1. InGaZnO₄ quenched into the amorphous state at 3 K ps⁻¹, In atom (neighbours O at 2.09, 2.11, 2.13, 2.18 and 2.23 Å; nearest metal Zn at 2.97 Å; 2.16 Å from the defect) at an O vacancy holding one H (charge 0; as H on metal; the missing O was bonded to 3 In; nearest metals In at 2.1 Å, In at 2.1 Å, In at 2.2 Å, Zn at 2.9 Å and Ga at 3.5 Å): DFT-r2SCAN (remark: not checked against measurements; a learned potential made the glass; it may ionize in a larger cell; this method's Ga and In couplings were 30 to 70% too small in two measured radicals; the isotropic part lacks core polarization; this form is never the stable one in HSE06) isotropic ¹¹⁵In hyperfine coupling 947 MHz, principal ¹¹⁵In hyperfine value (smallest in size) 913 MHz, principal ¹¹⁵In hyperfine value (middle in size) 916 MHz, principal ¹¹⁵In hyperfine value (largest in size) 1013 MHz